{"formula": "ordered Zr0.5Ti1.5N2O", "sg": "Amm2", "xc": "r2SCAN+D3(BJ)-ATM", "mean atomic volume [Å³/atom]": 15}